## SiH2I2 adsorbed on Si-terminated CoSi2(111) precovered with 16.1 Si per nm², 1.12 nm² cell
r2SCAN+rVV10//rev-vdW-DF2 results
remark: the same calculation in rev-vdW-DF2 missed its lab check on clean surfaces
adsorption energy ΔE$_{ads}$ (exothermic negative): -0.52 eV
E$_{ads}$ − E$_{ads}$(clean surface), positive if weaker: 0.01 eV

## (CH3)3CNH2 adsorbed on Mo(110) precovered with 3.6 PF3 per nm², 1.12 nm² cell
r2SCAN+rVV10//rev-vdW-DF2 results
remark: the same calculation in rev-vdW-DF2 missed its lab check on clean surfaces
adsorption energy ΔE$_{ads}$ (exothermic negative): -1.84 eV
E$_{ads}$ − E$_{ads}$(clean surface), positive if weaker: -0.35 eV